Calculated properties

Calculations on SrHg3 in P63/mmc with PET-OMat-S (machine-learned potential) yield a volume of 28.5 Å³/atom. Calculations on YInO3 in Pnma with DFT (PBEsol) yield a mean electronic relative permittivity of 4.664 and a long-wavelength refractive index (mean over directions) of 2.160. Calculations on CsCaMnCl6 in C2 with r2SCAN meta-GGA yield a lattice constant a of 6.976 Å, a lattice constant b of 11.17 Å and a lattice constant c of 7.745 Å. With r2SCAN meta-GGA, we obtain for a (100)-oriented NiAl2 surface in Immm (slab thickness = 7.8 Å) a work function of 4.64 eV. With HSE06 hybrid DFT, we obtain for a (100)-oriented Au2Cu8Si surface in C2/m (slab thickness = 6.3 Å) a density of states within about 0.2 eV of the Fermi level of 0.300 states/eV per atom. With DFT (PBEsol), we obtain for the (001) surface of Hf2Sb in I4/mmm (18.9 Å film) a density of states within about 0.2 eV of the Fermi level of 1.099 states/eV per atom. Calculations on ScZr3S in Pm-3m with DFT (PBEsol) yield a Poisson's ratio (Hill average) of 0.275, a longitudinal speed of sound in a polycrystal of 6.013 km/s, a transverse speed of sound in a polycrystal of 3.350 km/s and an elastic Debye temperature of 393.5 K. With rev-vdW-DF2, we obtain for the neutral V_{Al} defect in MgPt9Al2 in P4/mmm (48 atoms per supercell) a density of states within about 0.4 eV of the Fermi level of 0.690 states/eV per atom. With HSE06 hybrid DFT, we obtain for Sr3In2As4 in C2/m a formation energy of -0.95 eV/atom. With DFT-LDA, we obtain for the Hg_{In} defect (site 6 of 6) in In8P3As5 in Cm (1-in-16 replacement) (remark: doubtful: it includes the strain energy of another functional's geometry) a substitution energy of 1.14 eV. Calculations on In4Ga2N5As in P1 with DFT (PBEsol) yield a density of states within about 0.4 eV of the Fermi level of 0.084 states/eV per atom. Calculations on the neutral Hf_{Sn} defect in a sheet of Hf2SnSe6 (36-atom simulation cell, with respect to the elemental phases) with DFT (PBEsol) yield a formation energy of -3.40 eV. With r2SCAN+SOC, we obtain for a (100)-oriented Ag4Cu3 surface in I4mm (slab thickness = 4.2 Å) (remark: doubtful) a work function of 4.16 eV. Calculations on FeRhNi2 in P4/mmm with DFT (PBEsol) yield an elastic constant C13 of 178.5 GPa, an elastic constant C33 of 330.3 GPa, an elastic constant C44 of 153.8 GPa, a largest spin moment on one atom of 2.910 μB and a Poisson's ratio (Hill average) of 0.294. Calculations on Nb3In in P4/mmm with r2SCAN+D3(BJ) yield a density of states within about 0.4 eV of the Fermi level of 0.605 states/eV per atom. Calculations on the (101) surface of SrCu4Sn2 in I4/mcm (8.4 Å film) with r2SCAN meta-GGA yield a work function of 3.86 eV. Calculations on a (10-10)-oriented Au3CuIn2Sn6 surface in P-3m1 (slab thickness = 11.4 Å) with PET-MAD-S 1.6 (machine-learned potential) yield a surface energy of 0.62 J/m2. With r2SCAN+SOC, we obtain for a (001)-oriented HfPo surface in Fm-3m (slab thickness = 11.9 Å) (remark: doubtful: it includes the strain energy of another functional's geometry) a surface energy of -1.40 J/m2. Calculations on the Zn_{Ga} defect (site 2 of 2) in CaGa4O7 in C2/c (1-in-8 replacement) with DFT (PBEsol) yield a net spin moment of the cell of 1 μB and a largest spin moment on one atom of 0.213 μB. Calculations on a (11-20)-oriented Co4Pd2Ni surface in R3m (slab thickness = 6.4 Å) with r2SCAN meta-GGA yield a density of states within about 0.2 eV of the Fermi level of 0.776 states/eV per atom, a spin polarisation near the Fermi level of -61.67 % and a largest spin moment on one atom of 2.198 μB. Calculations on a 2D form of orange HgI2 in I41/amd (2 monolayers) with rVV10 yield an electron affinity of 4.96 eV. With r2SCAN meta-GGA, we obtain for the Li_{Na} defect in NaBe4As3 in P4/mmm (1-in-8 replacement) a lattice constant a of 3.720 Å, a lattice constant c of 9.418 Å, a mean distance from the doped site to its 8 nearest neighbours of 3.279 Å and a change in volume per atom of -0.396 %. With DFT-LDA, we obtain for a neutral Na interstitial in NaGeP in R3m (48-atom cell, from the pure elements) (remark: doubtful: it includes the strain energy of another functional's geometry) a formation energy of 0.88 eV. Calculations on the neutral Ir_{Ag} defect in Ba2IrAgC in P4/mmm (30 atoms per supercell) with r2SCAN meta-GGA yield a density of states within about 0.4 eV of the Fermi level of 0.361 states/eV per atom.